| crystal | space group | case | method | remark | result |
|---|---|---|---|---|---|
| bcc columbium | - | - | GGA-PBE | - | density of states within about 0.2 eV of the Fermi energy 1.551 states/eV per atom; average electron speed at the Fermi level 5.504 10⁵ m/s |
| (0 1 0) Si2CGe surface | Cm, #8 | 5.2 Å film | DFT-LDA | - | density of states within about 0.2 eV of the Fermi energy 0.401 states/eV per atom |
| (0 1 0) ZrGa2-type TiAl2 surface | - | 12.0 Å film | optB88-vdW | - | density of states within about 0.2 eV of the Fermi energy 0.457 states/eV per atom |
| (1 0 0) YbBiSb surface | Amm2, #38 | 11.4 Å film | r²SCAN | doubtful | density of states within about 0.2 eV of the Fermi energy 1.050 states/eV per atom |
| K (elemental potassium) | - | film with its surfaces parallel to the (0001) planes, about 8 Å thick, with Rb for the outermost K | GGA-PBEsol | - | density of states within about 0.2 eV of the Fermi energy 0.768 states/eV per atom |
| NiAl3 (nickel trialuminide) | P2_1/m, #11 | (0 1 0) face, 8.6 Å film | GGA-PBEsol | doubtful | density of states within about 0.2 eV of the Fermi energy 0.346 states/eV per atom |
| (1 0 0) CoCu2 surface | C2/m, #12 | 12.2 Å film | GGA-PBE | - | density of states within about 0.2 eV of the Fermi energy 0.979 states/eV per atom; spin polarisation in the vicinity of the Fermi level -62.22 %; maximum atom-resolved spin moment 1.572 Bohr magnetons |
| ThCu2 | P6/mmm | (11-20) surface, 10.8 Å film | r²SCAN+SOC | - | density of states within about 0.2 eV of the Fermi energy 0.815 states/eV per atom |
| FeSb2 (iron diantimonide) | - | film with its surfaces parallel to the (001) planes, about 8 Å thick, with Cr for the outermost Fe | AM05 | - | density of states within about 0.2 eV of the Fermi energy 1.018 states/eV per atom; spin polarisation in the vicinity of the Fermi level -28.03 %; maximum atom-resolved spin moment 3.905 Bohr magnetons |
| orthorhombic tungsten diphosphide | - | - | GGA-PBEsol | - | density of states within about 0.2 eV of the Fermi energy 0.180 states/eV per atom |
| WTiO4 | Cmmm | (010) surface, 13.9 Å film | DFT-LDA | - | density of states within about 0.2 eV of the Fermi energy 0.678 states/eV per atom |
| AlB2-type ScB2 | P6/mmm | - | MS2 | - | density of states within about 0.2 eV of the Fermi energy 0.285 states/eV per atom; average electron speed at the Fermi level 6.128 10⁵ m/s |
| (1 1 0) ZrTi2N3 surface | I4/mmm, #139 | 8.8 Å film | RPBE | - | density of states within about 0.2 eV of the Fermi energy 0.521 states/eV per atom |
| Ni2AsBi | P-6m2, #187 | - | GGA-PBE | - | density of states within about 0.2 eV of the Fermi energy 0.597 states/eV per atom; average electron speed at the Fermi level 5.612 10⁵ m/s |
| ZnAg3 | P6_3/mmc, #194 | - | DFT-LDA | - | density of states within about 0.2 eV of the Fermi energy 0.261 states/eV per atom |
| (11-20) Hf4Al2CN surface | P-3m1, #164 | 8.0 Å film | GGA-PBEsol | - | density of states within about 0.2 eV of the Fermi energy 0.607 states/eV per atom |
| WGeSi | Cmcm, #63 | - | WC | - | density of states within about 0.2 eV of the Fermi energy 0.181 states/eV per atom |
| RuAl2 | - | film with its surfaces parallel to the (10-10) planes, about 15 Å thick ({211} on the underlying cubic axes), with Si for the outermost Al | GGA-PBEsol | doubtful | density of states within about 0.2 eV of the Fermi energy 0.609 states/eV per atom |
| Fe3Co2 | - | (0001) film, about 8 Å thick ({111} on the underlying cubic axes), with Ni for the outermost Co | GGA-PBE | - | density of states within about 0.2 eV of the Fermi energy 0.878 states/eV per atom; spin polarisation in the vicinity of the Fermi level -64.18 %; maximum atom-resolved spin moment 2.773 Bohr magnetons |
| NbWTe4 | Cm, #8 | 2D slab, 2 layers | vdW-DF-C09 | - | density of states within about 0.2 eV of the Fermi energy 0.567 states/eV per atom |
| TiZrPTe2 | R3m | sheet, 2 layers | DFT-LDA | - | density of states within about 0.2 eV of the Fermi energy 0.449 states/eV per atom |
| (0 1 0) MnP-type zirconium monotelluride surface | - | 5.6 Å film | DFT-LDA | - | density of states within about 0.2 eV of the Fermi energy 0.985 states/eV per atom |
| AlPb | C2/m | (100) surface, 21.1 Å film | GGA-PBE | - | density of states within about 0.2 eV of the Fermi energy 0.473 states/eV per atom |
| Ni3AgZn4 | Cmmm | - | DFT-LDA | - | density of states within about 0.2 eV of the Fermi energy 0.386 states/eV per atom |
| Y2C electride | R-3m | - | GGA-PBEsol | - | density of states within about 0.2 eV of the Fermi energy 0.915 states/eV per atom; average electron speed at the Fermi level 2.229 10⁵ m/s |
| RuCoGeSi | P21 | - | DFT-LDA | - | density of states within about 0.2 eV of the Fermi energy 0.848 states/eV per atom; maximum atom-resolved spin moment 0.000 Bohr magnetons |
| HfNbSe4 | P2/m, #10 | - | GGA-PBEsol | - | density of states within about 0.2 eV of the Fermi energy 0.412 states/eV per atom |
| Fe2RhCo | P4/mmm | - | PW91 | - | density of states within about 0.2 eV of the Fermi energy 0.761 states/eV per atom; average electron speed at the Fermi level 3.014 10⁵ m/s; spin polarisation in the vicinity of the Fermi level -67.44 %; maximum atom-resolved spin moment 2.953 Bohr magnetons |
| (1 0 0) MnFeGe4 surface | I422, #97 | 11.9 Å film | GGA-PBE | - | density of states within about 0.2 eV of the Fermi energy 0.610 states/eV per atom; spin polarisation in the vicinity of the Fermi level -31.06 %; maximum atom-resolved spin moment 3.161 Bohr magnetons |
| AuGe2 | - | film with its surfaces parallel to the (311) planes, about 8 Å thick, with Sn for the outermost Ge | vdW-DF-cx | - | density of states within about 0.2 eV of the Fermi energy 0.369 states/eV per atom |
| (1 1 0) MnCoPtNi surface | Pmm2, #25 | 4.3 Å film | GGA-PBEsol | - | density of states within about 0.2 eV of the Fermi energy 1.278 states/eV per atom; spin polarisation in the vicinity of the Fermi level -60.00 %; maximum atom-resolved spin moment 3.646 Bohr magnetons |
| 1T-titanium(IV) telluride | - | 2D slab, 4 layers | PW91 | - | density of states within about 0.2 eV of the Fermi energy 0.489 states/eV per atom |